We ran r²SCAN+rVV10 on C2/m β-Ga2O3 as a free-standing (001) film of 6 cation layers (hkl for a 12.2 × 3.0 × 5.8 Å cell, 2×1 in-plane cell, +4 HF per face per 37 Å²) (remark: not checked against measurements) and found that its surface stress along the cell's 6.08 Å edge (positive if tensile) is -0.30 N/m, its surface stress perpendicular to the cell's 6.08 Å edge (positive if tensile) is 0.27 N/m and its magnitude of the shear surface stress along the cell's 6.08 Å edge is 0.05 N/m.